Q: What does DFT-PBEsol give for the H impurity in the coherent twin boundary (Σ3 [1-10](111) symmetric tilt) of FCC Rh (1.33 solute atoms/nm²) (remark: the same calculation in r2SCAN missed its lab check; the solute's site lies off the boundary plane)?
A: The segregation energy at the most stable site, relative to the most stable site in bulk Rh (negative = bound) is 0.01 eV.